Computed values

Al$_8$C$_3$N$_4$ (space group R3m, no. 160)
functional: mBJ
calculated Tran–Blaha modified Becke–Johnson (TB-mBJ) electronic band gap: 1.04 eV

Ca3Mg2As2Te2 (space group R-3m)
functional: mBJ
calculated Tran–Blaha modified Becke–Johnson (TB-mBJ) electronic band gap: 1.93 eV